Computed values

r2SCAN predicts that Sc₄Nb₂C₃Bi₃ [C2/c, No. 15] has a states at Fermi level with spin-orbit coupling of 0.45 per eV per atom. r2SCAN+rVV10 gives NbNiS2 [P21/c] a plasma frequency of 0.94 eV, a rms Fermi velocity of 2.12 ×10⁵ m/s, a resistivity times mean free path of 128 ×10⁻¹⁶ Ω m², a lowest plasma frequency of 0.36 eV, a highest plasma frequency of 1.43 eV and a resistivity times mean free path along best axis of 58.6 ×10⁻¹⁶ Ω m². r2SCAN gives Sc₄Ag₂InGa [R3̄m, No. 166] an elastic constant (C11) of 147 GPa, an elastic constant (C12) of 62.5 GPa, an elastic constant (C13) of 45.4 GPa, an elastic constant (C33) of 164 GPa, an elastic constant (C44) of 33.8 GPa and an elastic constant (C14) of -10.0 GPa. r2SCAN+U gives RbMnPuCl₆ [P3̄1c, No. 163] an energy above hull of 22 meV/atom and a density of 3.35 g/cm³. r2SCAN shifted to the HSE06 gap gives RbH2BrF8 [C2/m] a refractive index at long wavelengths of 1.58, an electronic permittivity of 2.48, a refractive index at 589 nm of 1.61, a birefringence at long wavelengths of 0.040, a birefringence at 589 nm of 0.038 and a Abbe number of 23. HSE06 gives K₃Tl(SeO₃)₂ [P3̄, No. 147] a calculated least direct gap of 4.58 eV, a calculated band gap with spin-orbit coupling of 3.87 eV and a calculated least direct gap with spin-orbit coupling of 4.08 eV. r2SCAN+rVV10 shifted to the HSE06 gap gives Rb4SiS4 [P42/nmc] a refractive index at 589 nm (across c) of 1.91 and a refractive index at 589 nm (along c) of 1.90. r2SCAN+U predicts that CuNiTeO₆ [P4₂nm, No. 102] has an elastic constant (C11) of 233 GPa, an elastic constant (C12) of 168 GPa, an elastic constant (C13) of 129 GPa, an elastic constant (C33) of 396 GPa, an elastic constant (C44) of 86.2 GPa and an elastic constant (C66) of 172 GPa. r2SCAN gives Sc2IrCu [P4/mmm] a permittivity at 633 nm (ε1) of -1.1 and a permittivity at 633 nm (ε2) of 12. r2SCAN predicts that LaNiSi [P6₃/mmc, No. 194] has a reflectance (450 nm) of 45 %, a reflectance (550 nm) of 48 %, a reflectance (633 nm) of 45 % and a reflectance (650 nm) of 46 %. r2SCAN gives HfCo₂Ir [P4/mmm, No. 123] a mean Bader basin volume (Hf) of 11.7 Å³, a mean Bader basin volume (Co) of 12.4 Å³ and a mean Bader basin volume (Ir) of 19.6 Å³. r2SCAN predicts that Ba₂ZnAl₄Ge₃ [P4̄m2, No. 115] has a nearest neighbours (Al–Ge) of 2.65 Å, a nearest neighbours (Zn–Al) of 2.65 Å and a nearest neighbours (Ba–Zn) of 3.43 Å. r2SCAN gives Ba₂(Se₂O₅)(SeO₃) [P1̄, No. 2] a gap slope with pressure of -65.6 meV/GPa, a calculated gap slope with log volume of 1.55 eV, a calculated least direct gap slope with log volume of 1.17 eV and a hydrostatic bulk modulus of 23.7 GPa. HSE06 predicts that Ca₂PbCdCl₈ [P2/m, No. 10] has a calculated band gap of 4.97 eV. r2SCAN gives Hf6IrGa2 [P-62m] a resistivity times mean free path along worst axis of 24.1 ×10⁻¹⁶ Ω m². r2SCAN gives La₄AuGa [P2₁/m, No. 11] a resistivity times mean free path along worst axis of 36.0 ×10⁻¹⁶ Ω m² and a spin polarisation of current of 0.0 %. r2SCAN predicts that Ba₂Ag₄Zn₃Sn [P4̄m2, No. 115] has a states at the Fermi level per eV per atom of its element (Ba 5d) of 0.70, a states at the Fermi level per eV per atom of its element (Ag 4d) of 0.038, a states at the Fermi level per eV per atom of its element (Zn 3d) of 0.005, a states at the Fermi level per eV per atom of its element (Sn 5s) of 0.027 and a states at the Fermi level per eV per atom of its element (Sn 5p) of 0.65. r2SCAN gives the 119Sn Mössbauer spectrum of Zn₂GaSn [I4̄2d, No. 122] an isomer shift against CaSnO3 or SnO2 (Sn) of 2.17 mm/s, a quadrupole splitting (Sn) of 1.57 mm/s, a field gradient Vzz (Sn) of -18.9 ×10²¹ V/m² and a field gradient's asymmetry (Sn) of 0.00. r2SCAN gives Y₃Sc [Cmcm, No. 63] a mean Bader basin volume (Y) of 30.4 Å³ and a mean Bader basin volume (Sc) of 32.9 Å³. r2SCAN+rVV10 predicts that Na₂Li₃TlBr₆ [C2/m, No. 12] has a distance to the next valence band of 1.08 eV. r2SCAN+rVV10 gives Sr₂AgSi [R3m, No. 160] a states at the Fermi level per eV per atom of its element (Sr 4d) of 0.35, a states at the Fermi level per eV per atom of its element (Ag 4d) of 0.062 and a states at the Fermi level per eV per atom of its element (Si 3p) of 0.47. r2SCAN+rVV10 predicts that C₁₂H₁₀N₂PtS₂ [C2/c, No. 15] has a field gradient Vzz (N) of -3.90 ×10²¹ V/m², a field gradient's asymmetry (N) of 0.16, a quadrupole coupling size (N) of 1.93 MHz, a highest NQR line (N) of 1.52 MHz, a field gradient Vzz (S) of 15.2 ×10²¹ V/m² and a field gradient's asymmetry (S) of 0.56. r2SCAN predicts that HfZrPd₂Sn₂ [Pm, No. 6] has an electrons per atom (filled shells, Hf 5d) of 2.9, a band centre from the valence band top (filled shells, Hf 5d) of -2.27 eV, an electrons per atom (filled shells, Zr 4d) of 2.9, a band centre from the valence band top (filled shells, Zr 4d) of -2.12 eV, an electrons per atom (filled shells, Pd 4d) of 9.1 and a band centre from the valence band top (filled shells, Pd 4d) of -4.03 eV. r2SCAN predicts that Ti₅Mn₄Rh [P4/mmm, No. 123] has a field gradient Vzz (Rh) of -2.69 ×10²¹ V/m² and a field gradient's asymmetry (Rh) of 0.00.